crystal, space group, system, theory, remark, surface energy [J/m²]
FePSe, P21/c, "(001) surface, film thickness 5.3 Å", PET-OMAD-S (machine-learned potential), -, 0.9
V2GaC, P63/mmc, "(11-20) surface, 5.8 Å film", DFT-LDA, doubtful: it includes the strain energy of another functional's geometry, 3.1
SrNi2P2, I4/mmm, "(100) surface, film thickness 7.8 Å", HSE, doubtful: it includes the strain energy of another functional's geometry, 0.9
SnPo, F-43m, "(110) surface, film thickness 12.7 Å", GGA-PBEsol, "doubtful: the cells may differ in a second way, such as a distortion that only some of them made, so their differences needn't come from the stated change", 0.0